{"formula": "IrSi(011) surface reaction cyclo[C(CH2CH3)(SiH2)CHCHCHCH]* → cyclo[C(CH2CH3)(SiH)CHCHCHCH]* + H* (silicon termination, unit cell with b < a < c)", "xc": "harmonic transition-state theory on rev-vdW-DF2", "remark": "this method missed its lab check on barriers; the saddle has no imaginary mode on a rigid slab", "base-10 logarithm of the forward reaction rate constant in s⁻¹ at 200 °C": 11.3, "base-10 logarithm of the forward reaction rate constant in s⁻¹ at 300 °C": 11.6, "base-10 logarithm of the forward reaction rate constant in s⁻¹ at 400 °C": 11.8, "log10 of the reverse reaction rate per site in s⁻¹ at unit coverages and 300 °C": 10.6}
{"formula": "elementary step SiH3CH3* → SiH2CH3* + H* at the Ni/Si-terminated (111) surface of NiSi", "xc": "harmonic transition-state theory on optB88-vdW//rev-vdW-DF2", "remark": "the same calculation in rev-vdW-DF2 missed its lab check on barriers", "base-10 logarithm of the forward reaction rate constant in s⁻¹ at 200 °C": 8.8, "base-10 logarithm of the forward reaction rate constant in s⁻¹ at 300 °C": 9.3, "base-10 logarithm of the forward reaction rate constant in s⁻¹ at 400 °C": 9.6, "log10 of the reverse reaction rate per site in s⁻¹ at unit coverages and 300 °C": -0.1, "base-10 logarithm of the reactive sticking coefficient at 300 °C": -2.1}